According to DFT (r2SCAN), Pt substituting for In in rock-salt InN (space group Fm-3m) (1 in 16) (remark: doubtful: a missing or small moment may come from starting with too little spin, or none) has a calculated gap between filled and empty levels of 0.000 eV. According to r²SCAN+rVV10, a neutral Hg-on-Ba antisite in BaSrHgSn (space group F-43m) (32-atom cell) has a calculated gap between filled and empty levels of 0.093 eV. According to r²SCAN+D3(BJ)-ATM, vanadium-site Mo (Mo_V) (site 1 of 2) in tavorite LiPVO4F (16.7% Mo doping) has a calculated gap between filled and empty levels of 0.571 eV. According to hybrid DFT (HSE06), pyrite-type PbO2 (space group Pa-3) (remark: doubtful: the k-mesh, or the interpolation on it, may be too coarse) has a calculated gap between filled and empty levels of 0.020 eV. According to DFT (PBEsol), Sb-site Pb (Pb_Sb) in InCu4Sb (space group F-43m) (substitution level 1/4) has a calculated gap between filled and empty levels of 0.000 eV. According to r²SCAN+D3(BJ), Ga7P2Sb5 (space group Cm) has a calculated gap between filled and empty levels of 0.000 eV. At the AM05 level, a neutral Ga-on-Sb antisite (Ga_Sb) (site 5 of 6) in AlGa4InSb6 (space group Pm) (periodic cell with 24 atoms) shows a calculated gap between filled and empty levels of 0.000 eV. According to DD-PBE0, the neutral P vacancy (V_P) (next to 4 S) in Tl2LaP2S7 (space group C2/m) (periodic cell with 24 atoms) has a calculated gap between filled and empty levels of 0.000 eV. At the rVV10 level, the neutral In vacancy (V_In) (site 2 of 7) in GaIn7Se7S (space group Pm) (periodic cell with 32 atoms) shows a calculated gap between filled and empty levels of 0.000 eV. At the DD-RSH-CAM level, Fe-site Pd (Pd_Fe) in R-phase FeBiO3 (substitution level 1/6) shows a calculated gap between filled and empty levels of 0.000 eV, a net spin moment of the cell of 4 μB and a largest spin moment on one atom of 4.337 μB. According to SCAN0, neutral F in an interstitial position (F_i) in Ba2KO6I (space group R-3) (periodic cell with 30 atoms) has a calculated gap between filled and empty levels of 3.981 eV, a net spin moment of the cell of 1 μB and a largest spin moment on one atom of 0.563 μB. According to DFT (r2SCAN), a neutral In vacancy (site 2 of 4) in In4AlN5 (space group Cm) (30-atom cell) has a calculated gap between filled and empty levels of 0.114 eV. At the DFT (LDA) level, Sn2Pb3S4Se (space group C2) shows a calculated gap between filled and empty levels of 0.140 eV. At the r²SCAN+rVV10 level, Sn-site Si (Si_Sn) in SnCdPSb (space group I212121) (substitution level 1/8) shows a calculated gap between filled and empty levels of 0.184 eV. At the DD-r²SCANH level, the neutral O vacancy (V_O) (site 2 of 5) in CrPO5 (space group Cc) (periodic cell with 28 atoms) shows a calculated gap between filled and empty levels of 2.180 eV, a net spin moment of the cell of 6 μB and a largest spin moment on one atom of 2.486 μB. At the hybrid DFT (HSE06) level, CdCu2GeSe4 (space group Pc) shows a calculated gap between filled and empty levels of 0.914 eV.